First-principles data

When a neutral Cs-site vacancy in orthorhombic cesium sodium hydride CsNa₂H₃ in No. 71 (simulation box of 30 atoms) is calculated with r2SCAN, the calculated widest gap near the Fermi level is 3.726 eV and the calculated gap between filled and empty levels is 0.000 eV.